At the r2SCAN+rVV10 level, Fm-3m Au(110) on P-3m1 PtS2(0001), fit 2 (remark: this method failed a lab check: work of separation) shows a work of separation W$_{sep}$ of 0.962 J/m². At the r2SCAN+rVV10 level, P4/mmm MnAl(201) on P63/mmc MgMoN2(0001), fit 3 shows a shortest nearest-neighbour distance across the interface of 2.11 Å and an interface dipole (ID) of 1.06 eV. At the r2SCAN level, amorphous SiO$_2$/HfO$_2$ with a mixed-oxide dipole layer (50% Ba, 50% Y) (remark: a learned potential made the glass) shows a ΔVt of -1.09 V, an added thickness of 2.86 Å and a per-cation energy referenced to the corresponding crystalline oxide of -0.833 eV. According to r2SCAN+rVV10 with HSE06 band edges, tetragonal LaOBr(001) on delafossite CuCrO$_2$(1$\bar{1}$02) has a valence band lineup (LaOBr measured from CuCrO$_2$) of -2.35 eV and a conduction band lineup (LaOBr measured from CuCrO$_2$) of -0.586 eV. According to r2SCAN+rVV10 with HSE06 band edges, cubic NaCl(100) on cubic ZnAl$_2$O$_4$(100) has a valence band lineup (NaCl measured from ZnAl$_2$O$_4$) of -0.376 eV and a conduction band lineup (NaCl measured from ZnAl$_2$O$_4$) of 0.270 eV. According to r2SCAN+rVV10 with HSE06 band edges, trigonal ZrS$_2$(0001) on rhombohedral ZnTiO$_3$(0001) has a valence band lineup (ZrS$_2$ measured from ZnTiO$_3$) of -0.102 eV and a conduction band lineup (ZrS$_2$ measured from ZnTiO$_3$) of -3.19 eV. According to r2SCAN+rVV10, fcc Pt(100) on top of loellingite FeAs$_2$(101) (remark: this method failed a lab check: work of separation) has a work of separation W$_{sep}$ of 3.37 J/m². According to HSE06 + spin-orbit coupling, the junction between MgTe and InAs$_{1-x}$Sb$_x$ (x = 0.6875) on a (110) CdS$_{0.1875}$Te$_{0.8125}$ substrate (remark: a layer has next to no gap) has a valence band lineup (MgTe measured from InAs$_{0.3125}$Sb$_{0.6875}$) of -1.40 eV, a calculated bandgap of MgTe of 3.03 eV and a calculated bandgap of InAs$_{0.3125}$Sb$_{0.6875}$ of -0.0900 eV.